Crystal & Symmetry & System & Functional & Remark & Result \\
\hline
In$_{2}$PAs & I$\bar{4}$2d & - & DFT (PBEsol) & without LO-TO splitting & top optical phonon 316 cm-1 \\
Nb$_{8}$TeS$_{3}$ & I4mm & - & HSE12s & - & theoretical band gap 0.00 eV \\
PdNO$_{2}$F$_{6}$ & Cmmm & at 1.5 GPa & r2SCAN meta-GGA & - & net moment 0.10 μB/atom \\
HgSc4As4Se & R3m & - & DFT-LDA & - & volume 27.0 Å³/atom \\
Hg$_{2}$AsI$_{2}$ & P$\bar{1}$ & on the lattice of Hg2SbI2 & HSE06+D3(BJ) & - & theoretical smallest direct gap 2.528 eV \\
Fe$_{2}$Co$_{2}$PtNi & P4/mmm & - & HSE06 hybrid DFT & - & volume 12.5 Å³/atom \\
ZrTi3S8 & P1 & - & DFT (PBEsol) & - & shear modulus (Hill average) 40.11 GPa; Young's modulus (Hill average) 103.0 GPa; highest zone-centre vibration of the computed cell 411.3 cm⁻¹; energy of mixing from TiS2 and ZrS2 in the P21/c structure 13.04 meV/atom; Poisson's ratio (Hill average) 0.284; longitudinal speed of sound in a polycrystal 5.906 km/s \\
TiNiAl$_{4}$ & Amm2 & - & SevenNet-l3i5 (machine-learned potential) & - & energy of formation -0.38 eV/atom \\
Pt$_{3}$Ni$_{3}$Ge$_{2}$Si & P$\bar{6}$2m & - & SG4 & - & theoretical band gap 0.00 eV \\
1T-stannic sulfide & - & -0.8% biaxial strain in the (10-10) plane & BEEF-vdW & - & lowest optical phonon at the zone centre (negative if imaginary) 187.9 cm⁻¹ \\
CdZnHg2SeTe3 & Cm & - & PET-OMAD-S (machine-learned potential) & - & volume 31.2 Å³/atom \\
TiWSi$_{2}$ & Pmn2$_{1}$ & - & TM & - & volume 14.3 Å³/atom \\